TaN (P-6m2), S migration by the interstitial mechanism, at rest S takes a site of N and pushes that atom out, at the highest saddle for diffusion within the (001) plane, S next to 3 N and 3 Ta | r2SCAN | energy ħω of the lower of the two S modes transverse to the diffusion path (frozen lattice) 58 meV | vibrational quantum of S for the higher of two modes orthogonal to the reaction coordinate (rigid host) 79 meV
RuO₂ (P4₂/mnm), S diffusing interstitially, at the highest saddle for diffusion along [001], S next to 2 O and 1 Ru, host Ru displaced off the lattice sites | r2SCAN (remark: run without spin, though r2SCAN would give the crystal moments) | energy ħω of the lower of the two S modes transverse to the diffusion path (frozen lattice) 47 meV | vibrational quantum of S for the higher of two modes orthogonal to the reaction coordinate (rigid host) 53 meV